Computed values

| Crystal | Space group | Functional | Enthalpy of formation [eV atom⁻¹] | observed |
|---|---|---|---|---|
| tetragonal BaAl2Po4 | P4/nbm | r2SCAN+rVV10 | -0.79 | - |
| Ni2VSi | I4/mmm | r²SCAN | -0.38 | - |
| rhombohedral Li2BeOF2 | R3m | PBE0 | -2.94 | - |
| ScPt2 | I4/mmm | r²SCAN | -0.96 | - |
| fcc Hg | Fm-3m | r²SCAN | 0.01 | - |
| HfTi2H4 | Fd-3m | r²SCAN | -0.50 | - |
| NaLa2BiO6 | P21/c | r²SCAN | -2.54 | - |
| tetragonal intermetallic Cs2SrCaBi2 | P-4m2 | GGA-PBE | -0.73 | - |
| cubic intermetallic RuSn2 | Fm-3m | r²SCAN | -0.03 | - |
| As | Pmma | r²SCAN | 0.02 | As (yellow): formation enthalpy = 14.6 kJ/mol (relative to gray arsenic) |
| ZnSi4C3N2 | Cmc21 | r²SCAN | -0.54 | - |
| Ca3PN | Pnma | r²SCAN | -1.25 | - |